Computed values

Task: estimate the B3LYP-D4/C-PCM with no outer waters result for the [Ge(H2SiO4)(OH)4]²⁻ anion in water (trigonal bipyramidal, singlet, ligand bound by 1 O, protonated at O ×2; ligand, in any protonation state: silicate).
Answer: bond distance R(Ge–O) to the ligand 1.902 Å, minimum germanium–oxygen bond length to an OH ligand 1.822 Å and maximum Ge–OH bond distance 1.887 Å

Q: What does B3LYP-D4/C-PCM with no outer waters give for [Ge(H3SiO4)(OH)4]⁻(aq) (trigonal bipyramidal, singlet, ligand bound by 1 O, protonated at O ×3; ligand, in any protonation state: silicate)?
A: The bond distance R(Ge–O) to the ligand is 1.898 Å, the minimum germanium–oxygen bond length to an OH ligand is 1.816 Å and the maximum Ge–OH bond distance is 1.887 Å.